DFT results

According to PBEsol on HSE06 geometries, B on Si's site next to interstitial Cu in α-quartz SiO2 (P3221) (charge -1, spin 1/2, about C2 symmetry, nucleus: O with 2 Si at 1.60 to 1.71 Å, 2.57 Å from the atom with the most spin, mean of 2 alike) (remark: this charge is never the stable one) has an a_iso(¹⁷O) of -99.4 MHz, an electron–nuclear dipolar coupling constant T for ¹⁷O (A∥ = A_iso + 2T) of -23.1 MHz, a CQ(¹⁷O) of -4.21 MHz and a site spin magnetisation (Voronoi-cell integration) of 0.151 electrons.